{"compound": "LuBiAl2O6", "space_group": "R3, No. 146", "method": "DFT-r2SCAN", "a-axis lattice constant [Å]": 5.292, "unit-cell edge length c [Å]": 13.00}
{"compound": "B2NAs", "space_group": "Pm, No. 6", "method": "DFT-PBEsol", "a-axis lattice constant [Å]": 5.787, "lattice parameter b [Å]": 2.838, "unit-cell edge length c [Å]": 7.440}
{"compound": "Pb2HfTiO6", "space_group": "Pm", "method": "DFT-PBE", "a-axis lattice constant [Å]": 4.054, "lattice parameter b [Å]": 8.012, "unit-cell edge length c [Å]": 4.287}
{"compound": "Hf3S2Se2Te2", "system": "Bi substituting for Te in a sheet, 1 in 6", "method": "DFT-r2SCAN", "a-axis lattice constant [Å]": 3.736, "lattice parameter b [Å]": 19.73, "distance between the outermost atomic planes [Å]": 4.002, "average distance from the dopant site to its 3 nearest neighbors [Å]": 3.008, "per-atom area change ΔA/A0 [%]": -1.031}
{"compound": "TiTaN2", "space_group": "P-3m1, No. 164", "method": "DFT-PBE", "a-axis lattice constant [Å]": 2.935, "unit-cell edge length c [Å]": 5.594}
{"compound": "PdPb4", "space_group": "Ccce", "method": "DFT-PBEsol", "a-axis lattice constant [Å]": 6.705, "lattice parameter b [Å]": 12.18, "unit-cell edge length c [Å]": 6.563, "ρ [g/cm3]": 11.59, "⟨dNN⟩ [Å]": 2.860, "minimum nearest-neighbour distance [Å]": 2.860}
{"compound": "InGaZnO4", "space_group": "R3m", "system": "N substituting for O (next to 3 In and 1 Zn), 25% N", "method": "DFT-PBEsol", "a-axis lattice constant [Å]": 3.302, "unit-cell edge length c [Å]": 26.41, "average distance from the dopant site to its 4 nearest neighbors [Å]": 2.162, "change in cell volume per atom [%]": 1.378}
{"compound": "B1 aluminum nitride", "method": "DFT-PBE", "a-axis lattice constant [Å]": 4.067, "lab value": "a = 4.045 Å (rock-salt (B1), X-ray powder diffraction)"}
{"compound": "Ta4VC5", "space_group": "R-3m, No. 166", "system": "Mo atom occupying a Ta lattice site (site 2 of 2), 1 in every 16 substituted", "method": "DFT-PBEsol", "remark": "doubtful: the cells may differ in a second way, such as a distortion that only some of them made, so their differences needn't come from the stated change", "a-axis lattice constant [Å]": 3.106, "unit-cell edge length c [Å]": 37.71, "average distance from the dopant site to its 6 nearest neighbors [Å]": 2.220, "change in cell volume per atom [%]": -0.262}
{"compound": "CdZnO2", "space_group": "P3m1", "system": "Co substituting for Zn, 1 in 9", "method": "DFT-PBEsol", "a-axis lattice constant [Å]": 3.374, "unit-cell edge length c [Å]": 5.643, "average distance from the dopant site to its 4 nearest neighbors [Å]": 1.949, "change in cell volume per atom [%]": -0.220}
{"compound": "silica", "space_group": "P6322, No. 182", "system": "F atom occupying an O lattice site (site 2 of 2), 1 in every 24 substituted", "method": "DFT-PBE", "a-axis lattice constant [Å]": 5.103, "unit-cell edge length c [Å]": 8.785, "average distance from the dopant site to its 2 nearest neighbors [Å]": 1.929, "change in cell volume per atom [%]": 1.889}
{"compound": "trinickel tetrasulfide", "space_group": "I41/amd, No. 141", "system": "Cu atom occupying a Ni lattice site (4-fold site), 1 in every 12 substituted", "method": "DFT-r2SCAN", "a-axis lattice constant [Å]": 6.666, "unit-cell edge length c [Å]": 9.426, "average distance from the dopant site to its 4 nearest neighbors [Å]": 2.238, "change in cell volume per atom [%]": 1.129}
{"compound": "Hf3TiN4", "space_group": "R-3m, No. 166", "system": "C atom occupying a N lattice site (next to 6 Hf), 1 in every 16 substituted", "method": "DFT-PBE", "a-axis lattice constant [Å]": 3.177, "unit-cell edge length c [Å]": 30.86, "average distance from the dopant site to its 6 nearest neighbors [Å]": 2.252, "change in cell volume per atom [%]": 0.503}
{"compound": "RbAuO", "space_group": "I4/mmm, No. 139", "method": "DFT-PBEsol", "a-axis lattice constant [Å]": 9.874, "unit-cell edge length c [Å]": 5.800, "ρ [g/cm3]": 7.011, "⟨dNN⟩ [Å]": 2.293, "minimum nearest-neighbour distance [Å]": 2.026}
{"compound": "yttrium diboride", "system": "thin (11-20)-oriented layer, thickness: approx. 10 Å", "method": "DFT-PBEsol", "a-axis lattice constant [Å]": 3.821, "lattice parameter b [Å]": 5.671, "⟨dNN⟩ [Å]": 2.047, "distance between the outermost atomic planes [Å]": 8.486}
{"compound": "GeSiO4", "space_group": "Pmmm, No. 47", "method": "DFT-PBEsol", "a-axis lattice constant [Å]": 2.785, "lattice parameter b [Å]": 6.097, "unit-cell edge length c [Å]": 6.111, "ρ [g/cm3]": 5.272, "⟨dNN⟩ [Å]": 1.817, "average bond length from Si to its 6 closest atoms [Å]": 1.819}
{"compound": "Co4SiGe3", "space_group": "R3, No. 146", "system": "Ga atom occupying a Si lattice site, 1 in every 4 substituted", "method": "DFT-PBE", "a-axis lattice constant [Å]": 6.506, "unit-cell edge length c [Å]": 7.953, "average distance from the dopant site to its 13 nearest neighbors [Å]": 2.667, "change in cell volume per atom [%]": 0.773}
{"compound": "B2 MnPd", "system": "Cu atom occupying a Pd lattice site, 1 in every 16 substituted", "method": "DFT-PBEsol", "a-axis lattice constant [Å]": 3.046, "average distance from the dopant site to its 8 nearest neighbors [Å]": 2.594, "change in cell volume per atom [%]": -0.496}
{"compound": "TaN", "space_group": "P63/mmc", "system": "W substituting for Ta (site 1 of 2), 1 in 16", "method": "DFT-PBE", "a-axis lattice constant [Å]": 2.927, "unit-cell edge length c [Å]": 11.71, "average distance from the dopant site to its 6 nearest neighbors [Å]": 2.191, "change in cell volume per atom [%]": -0.495}
{"compound": "MgV2O6", "space_group": "C2/m", "method": "DFT-PBE", "a-axis lattice constant [Å]": 10.12, "lattice parameter b [Å]": 3.473, "unit-cell edge length c [Å]": 7.092, "ρ [g/cm3]": 2.981, "⟨dNN⟩ [Å]": 1.748, "β angle of the conventional unit cell [degrees]": 96.45}
{"compound": "rock-salt HfN", "space_group": "Fm-3m", "system": "B substituting for N, 1 in 16", "method": "DFT-PBE", "a-axis lattice constant [Å]": 4.565, "average distance from the dopant site to its 6 nearest neighbors [Å]": 2.276, "change in cell volume per atom [%]": 1.149}
{"compound": "nickel orthotellurate", "space_group": "R3, No. 146", "system": "S atom occupying a Te lattice site, 1 in every 4 substituted", "method": "DFT-r2SCAN", "remark": "not the ground state", "a-axis lattice constant [Å]": 5.057, "unit-cell edge length c [Å]": 13.64, "average distance from the dopant site to its 6 nearest neighbors [Å]": 1.720, "change in cell volume per atom [%]": -2.673}
{"compound": "Cu2ZnSiSe4", "space_group": "I-4", "system": "Ga substituting for Si, 1 in 4", "method": "DFT-PBEsol", "a-axis lattice constant [Å]": 5.514, "unit-cell edge length c [Å]": 11.02, "average distance from the dopant site to its 4 nearest neighbors [Å]": 2.413, "change in cell volume per atom [%]": 0.601}
{"compound": "Ti2CoNiSi2", "space_group": "Pmn21, No. 31", "method": "DFT-PBE", "a-axis lattice constant [Å]": 3.669, "lattice parameter b [Å]": 6.150, "unit-cell edge length c [Å]": 6.974, "ρ [g/cm3]": 5.688, "⟨dNN⟩ [Å]": 2.391, "minimum nearest-neighbour distance [Å]": 2.290}